First-principles data

β-Si3N4 (0001) facet functionalized with NH2 at 6.0/nm² and NH at 6.0/nm², C atom (in C8H10O2Ru; bonded to 3 C and Ru; one of 2 alike) of the adsorbed product of the step Ru(dmbd)(CO)3 → Ru(dmbd)(CO)2* + CO (dmbd = 2,3-dimethylbutadiene), coverage 0.67 per nm²
functional: r2SCAN ΔSCF on r2SCAN+rVV10 geometries
remark: its lab check passed, but had no case like this; the product may have lower forms
carbon 1s ionisation energy referred to the adsorbate-free surface's vacuum level after calibration against a single measured line: 288.98 eV